Simulation summary

According to DFT (r2SCAN), CdCu2SiTe2S2 (C2) has an elastic modulus c44 of 36.4 GPa, an elastic modulus c55 of 24.5 GPa, an elastic modulus c66 of 37.6 GPa, an elastic modulus c15 of -12.3 GPa, an elastic modulus c25 of 1.8 GPa and an elastic modulus c35 of 7.9 GPa.